Calculated properties

Q: What does DFT-PBEsol give for Ga substituting for C (Ga_C) in 4H-silicon carbide (polytype 4H, h site of the C sublattice, defect charge -1)?
A: The Ga–Si interatomic distance (3 closest Si neighbours) is 2.13 angstrom, the spring constant along the Ga–Si axis for each of the 3 nearest Si atoms is 16.8 eV/Å², the Ga–Si distance (4th nearest Si atom) is 2.15 angstrom and the Ga–Si stretching force constant for the 4th nearest Si atom is 14.8 eV/Å².

Task: estimate the DFT-r2SCAN result for substitutional Ga (Ga_Si) in silicon (charge state -1).
Answer: Ga–Si interatomic distance (4 closest Si neighbours) 2.38 angstrom and spring constant along the Ga–Si axis for each of the 4 nearest Si atoms 7.1 eV/Å²